| Crystal | Space group | Case | Method | Remark | ²⁹Si Fermi contact term [MHz] | Anisotropic HF interaction constant b for ²⁹Si (defined by A∥ = a + 2b) [MHz] |
|---|---|---|---|---|---|---|
| alpha-quartz silicon dioxide | P3221 | oxygen divacancy (VO–VO), charge +1, spin 1/2, about C1 symmetry, nucleus: Si with 2 O at 1.64 Å and 1 Si at 2.41 Å, with the most spin | r²SCAN on HSE06 geometries | this charge is never the stable one; the isotropic part lacks core polarization | -731 | -63.5 |
| β-silicon nitride | - | Ti–H complex (Ti_Si–H_i), charge 0, spin 1/2, about Cs symmetry, nucleus: Si with 4 N at 1.67 to 1.75 Å, 3.02 Å from the atom with the most spin, mean of 2 alike | PBEsol on HSE06 geometries | the isotropic part lacks core polarization | -25.3 | -1.58 |
| diamond cubic silicon | Fd-3m | Zn-vacancy complex (ZnSi–VSi), charge -1, spin 1/2, about Cs symmetry, nucleus: Si with 3 Si at 2.36 to 2.41 Å and 1 Zn at 2.76 Å, 3.62 Å from the atom with the most spin, mean of 2 alike | HSE06 | rough, as it's sensitive to the k-mesh; the isotropic part lacks core polarization | -65.9 | -5.75 |
| 4H-SiC | P63mc | Mn on Si's site, 4H polytype, charge -1, spin 2, on the quasi-cubic site of Si, about Cs symmetry, nucleus: Si with 4 C at 1.87 to 1.91 Å, 3.1 Å from the atom with the most spin, mean of 3 alike | PBEsol on HSE06 geometries | the isotropic part lacks core polarization | -10.0 | -0.67 |
| Si2N2O | Cmc21 | Fe on Si's site, charge -1, spin 5/2, about C1 symmetry, nucleus: Si with 1 O at 1.63 Å and 3 N at 1.67 to 1.74 Å, 2.99 Å from the atom with the most spin | DD-PBE0 on HSE06 geometries | the isotropic part lacks core polarization | -2.41 | -0.53 |
| zinc-blende Si0.5Ge0.5 | - | vacancy–F complex (V_Ge–F_i), an ordered alloy, charge -2, spin 1/2, about Cs symmetry, nucleus: Si with 4 Ge at 2.40 Å, 6.13 Å from the atom with the most spin, mean of 2 alike | r²SCAN on HSE06 geometries | the isotropic part lacks core polarization | -12.4 | -1.21 |